At the r²SCAN level, hydrogen interstitial (H_i) in a-InGaZnO4 quenched at a rate of 3 K/ps (charge state -1, H forms a hydroxyl on an O with one Ga (1.90 Å) and two Zn neighbours (2.03, 2.15 Å), nearest other O 1.54 Å from H) (remark: a learned potential made the glass; this method's wavenumbers just missed their lab check) shows a harmonic O-H stretch wavenumber of 2582 cm-1, a O-H bond length of 1.022 Å and a Bader charge of H of 0.61 e.